First-principles data

Task: estimate the r2SCAN meta-GGA result for a (1 0 2)-oriented surface of Ti₂MnLaO₆ (P4₂/nmc, no. 137).
Answer: surface energy γ 1.3 J m⁻²

Task: estimate the r2SCAN+rVV10 result for a (1 1 0)-oriented surface of PdNd₂BaO₅ (P4/mbm, no. 127).
Answer: surface energy γ 1.7 J m⁻²

Task: estimate the r2SCAN meta-GGA result for Ni₃Lu (P4̄m2, no. 115).
Answer: magnetization M 0.2 Bohr magnetons per atom

Q: What does r2SCAN+rVV10 give for CsCr6Ge5Te18 (P-3m1) (remark: the magnetic order is undecided)?
A: The largest atomic magnetic moment is 3.11 μ_B, the magnetic polarization J is 0.00 T, the abs((N_↑ − N_↓)/(N_↑ + N_↓)) at EF is 0.00 % and the energy of the lowest non-ferromagnetic order relative to the ferromagnetic state is -3 meV per magnetic atom.

Task: estimate the r2SCAN+U+rVV10 result for Cr₃Fe₂O₁₂ (C2/c, no. 15).
Answer: theoretical Eg^dir 1.78 eV

Q: What does r2SCAN meta-GGA give for Ti4GaC2 (R-3m)?
A: The bulk modulus is 105 GPa.

Q: What does r2SCAN meta-GGA give for Ta₇Li₂C₆N₂ (P3̄m1, no. 164)?
A: The crystal density is 12.77 g/cm^3, the signed distance to the hull of all other phases (positive above) is 37 meV/atom, the cohesion energy is 7.46 eV/atom and the DOS at the Fermi level is 0.27 per eV per atom.

Q: What does r2SCAN meta-GGA give for NiZrSi₂ (P4/nmm, no. 129)?
A: The heat of formation is -0.7 eV/atom.

Task: estimate the r2SCAN meta-GGA result for Y2MnIr5B2 (P4/mbm).
Answer: cell volume per atom 14 Å3/atom

Q: What does rev-vdW-DF2 give for Ga₄Bi₃S₄ (P312, no. 149)?
A: The theoretical band-gap energy is 0.0 eV.

Task: estimate the r2SCANh result for Zn₁₆SbP₇N₂₄ (Pm, no. 6).
Answer: magnetization M 0.0 Bohr magnetons per atom

Task: estimate the r2SCAN meta-GGA result for MgBaPF (P4/nmm, no. 129).
Answer: bulk modulus 52 GPa

Q: What does r2SCAN meta-GGA give for Ba7Ta8O24 (Pm-3m)?
A: The elastic shear modulus is 108 GPa and the E-modulus is 274 GPa.

Task: estimate the r2SCAN meta-GGA result for Ta₂₈O₃₃ (Amm2, no. 38).
Answer: elongation of the Wulff shape 1.23, flatness of the minimum-surface-energy crystal shape 2.1, fractional area of the dominant set of symmetry-equivalent faces on the Wulff polyhedron 53 %, Wulff-shape surface energy Σγ_hkl A_hkl/ΣA_hkl 1.01 J m⁻², 5 nm particle formation energy -2.161 eV/atom and degree of sphericity of the equilibrium crystal habit 0.77

Q: What does HSE06 hybrid DFT give for AlMg₂SrBaLiN₄ (P2₁/m, no. 11)?
A: The theoretical Eg^dir is 2.74 eV.

Q: What does r2SCAN meta-GGA give for a (1 0 1)-oriented surface of SrBaH₄ (P4/mmm, no. 123)?
A: The ionization potential is 4.3 eV.

Q: What does r2SCAN+rVV10 give for GaMg₂NaTe₄ (Pmn2₁, no. 31)?
A: The theoretical band-gap energy is 2.3 eV.

Q: What does r2SCAN+rVV10 give for La₂Ba₂O₅ (P3̄m1, no. 164)?
A: The cell volume per atom is 19 Å3/atom.

Q: What does derived from a search for surface states (r2SCAN) give for ZnBeSi2N4 (Pmn21)?
A: The semilocal Eg(surface)/Eg(bulk) is 75 %.

Task: estimate the r2SCAN meta-GGA result for MgBi₂La₄O₄ (Cmce, no. 64).
Answer: magnetization M 0.0 Bohr magnetons per atom

Task: estimate the r2SCAN+rVV10 result for Cu₄LaCa₂ (R3̄m, no. 166).
Answer: cell volume per atom 24 Å3/atom

Task: estimate the r2SCAN meta-GGA result for Os₃GdNaSi₃ (P4/nmm, no. 129).
Answer: crystal density 9.68 g/cm^3, signed distance to the hull of all other phases (positive above) 119 meV/atom, cohesion energy 5.88 eV/atom and DOS at the Fermi level 0.46 per eV per atom

Q: What does r2SCAN meta-GGA give for RhCu7Al6 (P3m1)?
A: The elastic shear modulus is 62 GPa and the E-modulus is 161 GPa.

Q: What does r2SCAN meta-GGA give for Tc₂WTi (Fm3̄m, no. 225)?
A: The magnetization M is 0.0 Bohr magnetons per atom.